AFQMC on cohesion (against r²SCAN) run on tetragonal Li₂ZnGeS₄ (space group No. 121) finished: ΔE_coh (AFQMC − DFT) = 0.09 eV atom⁻¹
AFQMC on cohesion (against r²SCAN+rVV10) run on monoclinic Al₃AsSe₃ (space group No. 8) finished: ΔE_coh (AFQMC − DFT) = -0.07 eV atom⁻¹
AFQMC on cohesion (against r²SCAN) run on cubic ZnBe₃Se₄ (space group No. 215) finished: ΔE_coh (AFQMC − DFT) = -0.02 eV atom⁻¹
AFQMC on cohesion (against r²SCAN) run on orthorhombic K₂SiN₂ (space group No. 72) finished: ΔE_coh (AFQMC − DFT) = 0.03 eV atom⁻¹
AFQMC on cohesion (against r²SCAN+rVV10) run on rhombohedral MgHgTe₂ (space group No. 160) finished: ΔE_coh (AFQMC − DFT) = -0.11 eV atom⁻¹
AFQMC on cohesion (against r²SCAN) run on rhombohedral Ca₂BiGaO₆ (space group No. 146) finished: ΔE_coh (AFQMC − DFT) = -0.09 eV atom⁻¹
AFQMC on cohesion (against r²SCAN) run on beta-cryolite (Na₃AlF₆) (space group No. 71) finished: ΔE_coh (AFQMC − DFT) = 0.03 eV atom⁻¹
AFQMC on cohesion (against r²SCAN+rVV10) run on tetragonal CuCd₂InSe₄ (space group No. 121) finished: ΔE_coh (AFQMC − DFT) = -0.13 eV atom⁻¹
AFQMC on cohesion (against r²SCAN+rVV10) run on As2Cl (space group C2/m) finished: ΔE_coh (AFQMC − DFT) = -0.08 eV atom⁻¹
AFQMC on cohesion (against r²SCAN+rVV10) run on tetragonal MgAl₂Te₄ (space group No. 82) finished: ΔE_coh (AFQMC − DFT) = -0.10 eV atom⁻¹
AFQMC on cohesion (against r²SCAN) run on Ba2HCl2F (space group P4/nmm) finished: ΔE_coh (AFQMC − DFT) = -0.05 eV atom⁻¹
AFQMC on cohesion (against r²SCAN) run on monoclinic RbBiO₂ (space group No. 15) finished: ΔE_coh (AFQMC − DFT) = 0.04 eV atom⁻¹
AFQMC on cohesion (against r²SCAN) run on fluorite-type SrF₂ finished: ΔE_coh (AFQMC − DFT) = -0.05 eV atom⁻¹
AFQMC on cohesion (against r²SCAN+rVV10) run on tetragonal CuCd₂AlTe₄ (space group No. 121) finished: ΔE_coh (AFQMC − DFT) = -0.14 eV atom⁻¹
AFQMC on cohesion (against r²SCAN) run on monoclinic Ga₃AlN₄ (space group No. 6) finished: ΔE_coh (AFQMC − DFT) = 0.10 eV atom⁻¹
AFQMC on cohesion (against r²SCAN) run on orthorhombic LiCaN (space group No. 62) finished: ΔE_coh (AFQMC − DFT) = -0.09 eV atom⁻¹
AFQMC on cohesion (against r²SCAN) run on Ag2GaBO4 (space group I-4) finished: ΔE_coh (AFQMC − DFT) = -0.02 eV atom⁻¹
AFQMC on cohesion (against r²SCAN) run on Ag2BeGeS4 (space group I-4) finished: ΔE_coh (AFQMC − DFT) = 0.05 eV atom⁻¹
AFQMC on cohesion (against r²SCAN) run on monoclinic AuAsO₄ (space group No. 15) finished: ΔE_coh (AFQMC − DFT) = -0.05 eV atom⁻¹
AFQMC on cohesion (against r²SCAN+rVV10) run on B3 AlSb finished: ΔE_coh (AFQMC − DFT) = -0.02 eV atom⁻¹
AFQMC on cohesion (against r²SCAN) run on trigonal BaCa₂MgSi₂O₈ (space group No. 147) finished: ΔE_coh (AFQMC − DFT) = -0.06 eV atom⁻¹
AFQMC on cohesion (against r²SCAN) run on chalcopyrite MgSnAs2 (space group I-42d) finished: ΔE_coh (AFQMC − DFT) = 0.04 eV atom⁻¹
AFQMC on cohesion (against r²SCAN) run on nordenskiöldine (CaSn(BO₃)₂) finished: ΔE_coh (AFQMC − DFT) = -0.06 eV atom⁻¹
AFQMC on cohesion (against r²SCAN) run on Mg2Si2SbP3 (space group C2) finished: ΔE_coh (AFQMC − DFT) = 0.06 eV atom⁻¹